First-principles data

Rb6OBr4 (R-3c) / revTPSS (remark: doubtful: it includes the strain energy of another functional's geometry) / formation energy per atom: -1.6 eV atom⁻¹